Simulation summary

With r2SCAN, we obtain for LaScNi4Ga2 [P-6m2] a 5d-projected local density of states at the Fermi level per eV per lanthanum atom of 0.58, a 4f-projected local density of states at the Fermi level per eV per lanthanum atom of 0.081, a 3d-projected local density of states at the Fermi level per eV per scandium atom of 0.46, a 3d-projected local density of states at the Fermi level per eV per nickel atom of 0.38, a 4s-projected local density of states at the Fermi level per eV per gallium atom of 0.025 and a 4p-projected local density of states at the Fermi level per eV per gallium atom of 0.50.
With r2SCAN+rVV10, we obtain for monoclinic Na₂NpSc₂Se₆ [No. 12] a magnitude of e²qQ/h at the Sc site of 1.31 MHz and a position of the highest-frequency peak in the scandium NQR spectrum of 0.278 MHz.
Calculations on 237Np Mössbauer spectroscopy of monoclinic CuLi₃Np₂S₆ [No. 12] with r2SCAN yield a δ(Np) relative to NpAl₂ of -2 mm/s.
With r2SCAN, we obtain for hexagonal As₃Si₃Ti₁₀ [No. 189] a C_abs/V of a small sphere in water (400–700 nm) of 17 μm²/μm³ and a C_abs/V of a small sphere in water (700–1350 nm) of 4.7 μm²/μm³.
Calculations on rhombohedral IO₃Rb [No. 160] with r2SCAN yield an energy above the ground-state hull of 0.0 meV per atom, a crystal binding energy relative to isolated atoms of 3.11 eV per atom, a calculated density of 4.61 g/cm^3 and a heat of formation with spin-orbit effects included of -0.993 eV per atom. Experiment gives it a density of 4.471 g/cm³ (305 K).
With r2SCAN+rVV10, we obtain for Al5Sb3Se3 [Pmm2] a me* (DOS) of 0.29 m₀, an effective density of states in the conduction band at room temperature of 4e+18 cm⁻³, an E_CB2 − E_CB1 of 0.41 eV, an effective mass of a hole (m*h) of 0.31 m₀, a hole DOS mass mdh of 0.94 m₀ and a NV (300 K) of 2.3e+19 cm⁻³.
With r2SCAN, we obtain for Au2TiAl [Fm-3m] (remark: metallic, and in good metals electrons carry most of the heat) a bulk modulus divided by modulus of rigidity of 6.09, a speed of sound (longitudinal) of 4.02 km s⁻¹, a transverse elastic wave velocity vt of 1.47 km s⁻¹, a mean sound speed of 1.67 km s⁻¹, a Debye temperature of 196 K and a κph,min of 0.60 W m-1 K-1.
With r2SCAN, we obtain for tetragonal Fe₄Hf₅Mn [No. 123] a plasma energy ħω_p of 3.25 eV, a Fermi velocity vF (rms) of 3.35 ×10⁵ m/s, a ρλ of 17.7 ×10⁻¹⁶ Ω m², a plasma frequency along the direction where it is lowest of 1.69 eV, a largest principal plasma frequency of 3.80 eV and a ρ0λ along the best axis of 13.1 ×10⁻¹⁶ Ω m².
Calculations on monoclinic CH₇CuN₉ [No. 15] with r2SCAN+rVV10 yield a net spin moment of 0.00 μB/atom.
Calculations on tetragonal GeHoTi [No. 129] with r2SCAN yield a B0 of 95 GPa.
Calculations on monoclinic HfMn₂Te₄ [No. 12] with r2SCAN+rVV10 yield a net spin moment of 0.00 μB/atom.
Calculations on orthorhombic AlCs₂NaP₂ [No. 72] with r2SCAN+rVV10 yield an energy separation between the two highest valence bands of 0.19 eV.
Calculations on the 121Sb Mössbauer spectrum of KSb5S8 [Pc] with r2SCAN+rVV10 yield a mean IS (vs. InSb) of -5.13 mm/s.
With r2SCAN, we obtain for LiCuZn6 [Pmm2] a reflectance trough wavelength of 670 nm and a reflectivity at the dip wavelength of 49 %.
With r2SCAN+rVV10, we obtain for trigonal AsF₆LiSn [No. 143] a theoretical band gap of 4.36 eV.
Calculations on rhombohedral AsSb [No. 160] with r2SCAN+rVV10 yield an electron occupation of the 4p subshell per arsenic atom of 3.4 and a centre of gravity of the occupied As 4p states with respect to the Fermi energy of -3.75 eV.
With r2SCAN, we obtain for tetragonal OSc₃Sn [No. 127] a C_abs/V of a small sphere in water (400–700 nm) of 17 μm²/μm³ and a C_abs/V of a small sphere in water (700–1350 nm) of 8.0 μm²/μm³.
Calculations on rhombohedral CaF₁₂Rb₂Zn₃ [No. 166] with r2SCAN yield a plasma energy ħω_p of 1.31 eV, a Fermi velocity vF (rms) of 1.97 ×10⁵ m/s, a ρλ of 61.2 ×10⁻¹⁶ Ω m², a plasma frequency along the direction where it is lowest of 0.45 eV, a largest principal plasma frequency of 1.58 eV and a ρ0λ along the best axis of 43.0 ×10⁻¹⁶ Ω m².
Calculations on orthorhombic AlCaCsTe₃ [No. 63] with r2SCAN+rVV10 yield an average Bader charge of Cs of 0.79 e, an average Bader charge of Ca of 1.46 e, an average Bader charge of Al of 1.94 e and an average Bader charge of Te of -1.40 e.
With r2SCAN, we obtain for orthorhombic GaOSnY₄ [No. 63] a density of states at the Fermi energy of 0.63 per eV per atom.
With r2SCAN, we obtain for tetragonal Ag₂In₂NiPdZr₂ [No. 115] a V/N of 17.9 Å³/atom.
Calculations on orthorhombic ordered Rb₀.₅Na₂.₅P [No. 71] with r2SCAN+rVV10 shifted to the HSE06 gap yield a long-wavelength refractive index of 2.64, an electronic dielectric constant of 6.95, an index of refraction n for 589 nm light of 2.81, a Δn(λ → ∞) of 0.085, a birefringence (λ = 589 nm) of 0.512 and a direct optical absorption onset E_onset at 1 μm⁻¹ of 0.63 eV.
With r2SCAN, we obtain for rhombohedral Cd₂InO₆Pa [No. 146] a me* (DOS) of 0.49 m₀, an effective density of states in the conduction band at room temperature of 8.5e+18 cm⁻³, an E_CB2 − E_CB1 of 0.73 eV, an effective mass of a hole (m*h) of 1.3 m₀, a hole DOS mass mdh of 3.7 m₀ and a NV (300 K) of 1.8e+20 cm⁻³.
Calculations on tetragonal GaMg₄Sn₃ [No. 123] with r2SCAN yield an E_f of -0.09 eV per atom.